gahnite (ZnAl2O4), (111)-plane biaxial strain: +3.6%, cell clamped out of plane
functional: DFT-HSE06
nearest-neighbor distance averaged over all atoms: 1.956 Å
shortest bond length from Al to its first coordination sphere: 1.947 Å
maximum distance from Al to its first-shell neighbors: 1.969 Å